Calculated properties

HSE06 gives substitutional S on the O site next to substitutional C on the O site (S_O–C_O) in quartz (SiO2) (#154) (remark: C_O–S_O(+3) may not be converged; the host may rearrange around C_O–S_O(+2)) a (3+/2+) level relative to the valence band maximum of 0.16 eV and a (3+/2+) level's depth below the conduction band minimum of 7.63 eV.

HSE06 predicts that substitutional F on the O site (F_O) in Rb2WO4 (#12) (4i site at (0.41, 0, 0.65)) has a (+/0) level relative to the valence band maximum of 3.97 eV, a donor ionization energy (+/0) of 2.21 eV, an acceptor ionization energy (0/-) of 5.27 eV and a (0/-) level's depth below the conduction band minimum of 0.90 eV.

r2SCAN+rVV10 predicts that a (001)-oriented surface of Y4CuTe2Se (#10) (terminated by half a plane of Te over 2 Y) has a work function φ of 4.67 eV.

r2SCAN predicts that a disordered solid solution of (Lu0.625Gd0.375)2O3 (#206) has an atomic volume of 14.6 Å³ per atom.

r2SCAN predicts that a (010)-oriented surface of LiGaCl4 (#14) (terminated by Li over Cl) has an energy of filled surface states above the top of the valence band of 0.32 eV and a directionally averaged tensile surface stress of 0.0 N/m.

HSE06 predicts that substitutional Se on the S site next to substitutional F on the S site (Se_S–F_S) in molybdenite (MoS2) (#194) (remark: F_S–Se_S(0) has its parts in two layers) has a complex binding energy for EF at midgap (energy cost of separating the pair) of 0.01 eV and a complex binding energy for neutral pair from neutral constituents (energy cost of separating the pair) of 0.01 eV.

r2SCAN with HSE06 band edges gives a P monovacancy (V_P) in ordered In0.75Al0.25P (#215) (in the growth limit that most favours this defect) (remark: further charges may be stable) a midgap formation energy of 2.34 eV.

r2SCAN+rVV10 with HSE06 band edges gives a Cd monovacancy (V_Cd) in ordered Mg0.2Cd0.8S (#82) (remark: further charges may be stable) a ZPL position for electron capture by a center of charge -1 of 1.15 eV, a Franck-Condon shift dFC for capture of an electron by a center of charge -1 of 0.58 eV, a mean phonon energy ħω for electron capture at q = -1 of 18 meV, a lower-bound Huang-Rhys factor for capture of an electron by the defect with charge -1 of 32.2, a classical CC-diagram barrier to nonradiative electron trapping by a defect of charge -1 of 0.14 eV and a luminescence band maximum for radiative capture of an electron by the defect with charge -1 of 0.58 eV.